Computed values

At the HSE12s level, the (100) surface plane of TiSc₄O₄Se₄ (space group C2/m, #12) (19.7 Å thin film) (remark: doubtful) shows an electron affinity χ of 3.78 eV. At the r2SCAN level, N substituting for P in TaP (space group I41md) (1 in 18) shows a substitution energy E_sub of 1.23 eV. At the LDA level, a neutral ruthenium vacancy in Pu-Ru compound PuRu₂ (space group Fd3̄m, #227) (24-atom supercell, Ru-rich conditions) (remark: doubtful: it includes the strain energy of another functional's geometry) shows a formation energy E_f of 1.34 eV. According to HSE06, substitutional magnesium on the tantalum site in tantalum pentoxide (space group Cmmm, #65) (substituted fraction x = 1/8) (remark: doubtful) has a computed largest energy gap near the Fermi level of 1.619 eV. In the lab, undoped Ta2O5 (phase not stated) shows a band gap of 4.0 eV. At the HSE03 level, substitutional carbon on the nitrogen site (site 3 of 5) in ordered Hf₀.₂Zr₀.₂Ti₀.₆N (space group R3m, #160) (doped with 20% carbon) shows a density of states within about 0.4 eV of the Fermi energy of 0.300 states/eV per atom. At the PBEsol level, ordered In₀.₂₅Ga₀.₇₅As₀.₁₂₅P₀.₁₂₅Sb₀.₇₅ (space group Imm2, #44) shows a formation energy per atom of -0.13 eV atom⁻¹. At the PBEsol level, a neutral carbon vacancy (next to 3 Nb and 3 Ti) in Ti₂WNb₂C₅ (titanium tungsten niobium carbide) (space group R3m, #160) (vs. pure elements, 40 atoms/cell) shows a formation energy E_f of 0.69 eV. According to LDA, substitutional lead on the arsenic site (site 2 of 2) in monoclinic arsenic triselenide (space group P2₁/c, #14) (substituted fraction x = 1/16) (remark: doubtful: it relaxed to a cell whose proportions differ from the given one's by over 8%) has a substitution energy E_sub of -0.18 eV. At the HSE06 level, a neutral B vacancy (site 1 of 2) in GaAlB2P4 (space group Cm) (32-atom cell) (remark: doubtful: the moment doesn't fit the electron count, so bands are partly filled on this k-mesh) shows a computed largest energy gap near the Fermi level of 0.747 eV, a computed ε(lowest unoccupied) − ε(highest occupied) of 0.000 eV, a total spin magnetic moment of the cell of 0.750 μ_B and a maximum atom-resolved spin moment of 0.255 μ_B. According to r2SCAN+D3(BJ)-ATM, the (001) surface plane of KAuS₃ (potassium gold sulfide) (space group C2/c, #15) (10.3 Å thin film) has a computed energy gap of 2.07 eV. According to BLYP, the (0001) surface plane of Mo-Pd compound MoPd₂ (space group R3̄m, #166) (13.5 Å thin film) has a surface energy γ of 0.68 J m⁻². According to r2SCAN-L, manganese aluminum (space group Pm3̄m, #221) has a density of states within about 0.4 eV of the Fermi energy of 0.750 states/eV per atom, a spin polarization around the Fermi energy of -23.78 % and a maximum atom-resolved spin moment of 2.964 μ_B. Experiment gives MnAl (τ, P4/mmm) an ordered moment of 1.94 μB (for Mn).